DFT results

Within r2SCAN+rVV10, ZrO2 (polar orthorhombic, No. 29) doped with Y and Nb on 6.25% and 6.25% of the cation sites respectively ((001)-oriented film at 0% biaxial strain, single Zr28Y2Nb2O64 special quasirandom structure) is found to have a V per cation of 34.04 Å³, an average polar distortion amplitude per anion, measured from the fluorite positions of 0.284 Å and a (σxx + σyy)/2 with z along the plane normal, tensile positive of 0.0 GPa.
Within r2SCAN+rVV10, wurtzite GaN alloyed with Ca and Si at 8.33% and 8.33% of the cation sites, respectively ((0001)-oriented film at +2% biaxial strain, single Ga40Ca4Si4N48 special quasirandom structure) is found to have a V per cation of 23.76 Å³, a lattice parameter ratio c/a of 1.576, an average internal cell parameter u, in units of c of 0.3822 and a (σxx + σyy)/2 with z along the plane normal, tensile positive of 7.1 GPa.
Within r2SCAN+rVV10, Y-doped polar orthorhombic ZrO2 (Pca2₁) with Y on 6.25% of cation sites and charge-compensating vacancies on 1.56% of O sites ((001)-oriented film at +3% epitaxial strain, biaxial, one Zr30Y2O63 special quasirandom structure, uniform switching through the Pbcm phase, oxygen ions passing through the cation planes) is found to have a transition-state cell volume normalized per cation site of 34.43 Å³ and a computed bandgap energy (at the transition state) of 3.20 eV.
wurtzite Al0.75Sc0.25N with Zn on 8.33% of the cation sites and Si on 8.33% of the cation sites (stress-free, one quasi-random Al28Sc12Si4Zn4N48 cell, lowest unconstrained path found for polarization reversal in 48 formula units) was studied in r2SCAN+rVV10, where its transition-state cell volume normalized per cation site equals 22.62 Å³, its c/a ratio at the saddle point equals 1.538 and its computed bandgap energy (at the transition state) equals 2.54 eV.
planar-constrained hexagonal h-AlN with 16.7% of the cations replaced by Ga (unstressed, disorder represented by a single Al40Ga8N48 quasirandom cell) was studied in r2SCAN+rVV10, where its V per cation equals 19.82 Å³ and its lattice parameter ratio c/a equals 1.282.
Within r2SCAN+rVV10, wurtzite GaN with Mg on 16.7% of the cation sites and Ti on 16.7% of the cation sites ((0001) film at -2% biaxial strain, one quasi-random Ga32Mg8Ti8N48 cell) is found to have a V per cation of 22.78 Å³, a lattice parameter ratio c/a of 1.660, an average internal cell parameter u, in units of c of 0.3739 and a (σxx + σyy)/2 with z along the plane normal, tensile positive of -7.6 GPa.
the P21/c monoclinic phase of Hf0.5Zr0.5O2 with Gd dopants at 6.25% of cation sites and charge-neutralizing O vacancies at 1.56% of sites (epitaxially strained to the (001) plane of the polar phase at 0% biaxial strain, in its own lowest-energy orientation, single Hf15Zr15Gd2O63 SQS) was studied in r2SCAN+rVV10, where its V per cation equals 34.93 Å³ and its (σxx + σyy)/2 with z along the plane normal, tensile positive equals -1.2 GPa.
Within r2SCAN+rVV10, wurtzite AlN alloyed with Mg and Hf at 8.33% and 8.33% of the cation sites, respectively ((0001)-oriented film at -1% biaxial strain, single Al40Mg4Hf4N48 special quasirandom structure) is found to have a V per cation of 21.49 Å³, a lattice parameter ratio c/a of 1.604, an average internal cell parameter u, in units of c of 0.3829 and a (σxx + σyy)/2 with z along the plane normal, tensile positive of -4.3 GPa.
Within r2SCAN+rVV10, wurtzite AlN alloyed with Zn and Si at 4.17% and 4.17% of the cation sites, respectively (stress-free, one Al44Zn2Si2N48 SQS, homogeneous ferroelectric reversal along the path through the layered-hexagonal nonpolar reference) is found to have a transition-state cell volume normalized per cation site of 19.56 Å³, a c/a ratio at the saddle point of 1.296 and a computed bandgap energy (at the transition state) of 3.75 eV.
Within r2SCAN+rVV10, layered hexagonal (held flat) AlN with Sr on 4.17% of the cation sites and Sn on 4.17% of the cation sites (stress-free, one quasi-random Al44Sr2Sn2N48 cell) is found to have a V per cation of 20.56 Å³ and a lattice parameter ratio c/a of 1.273.
polar orthorhombic ZrO2 whose cation sites are 12.5% Y and 6.25% Ce, with 3.12% of the O sites vacant to compensate (no applied stress, one quasirandom Zr26Y4Ce2O62 supercell, single-domain homogeneous reversal by way of the T phase (P4_2/nmc)) was studied in r2SCAN+rVV10 (remark: the polar phase is strongly distorted; includes an atom's hop to another site), where its transition-state cell volume normalized per cation site equals 34.69 Å³ and its computed bandgap energy (at the transition state) equals 2.17 eV.
Within r2SCAN+rVV10, Ca-doped polar orthorhombic HfO2 (Pca2₁) with Ca on 3.12% of cation sites and charge-compensating vacancies on 1.56% of O sites (unstressed, disorder represented by a single Hf31CaO63 quasirandom cell) is found to have a V per cation of 33.27 Å³ and an average polar distortion amplitude per anion, measured from the fluorite positions of 0.277 Å.